Simulation summary

Q: What does r²SCAN give for MnCu6Zn5 (Immm)?
A: The formation energy is -0.09 eV per atom.

Task: estimate the r²SCAN result for Sc6CrS8 (I4/mmm).
Answer: formation energy -2.00 eV per atom

Q: What does r2SCAN+U give for CeSrI4 (C2/c)?
A: The formation energy is -1.79 eV per atom.

Q: What does r²SCAN give for Ga3Pt4Ba2Si (P-4m2)?
A: The formation energy is -0.86 eV per atom.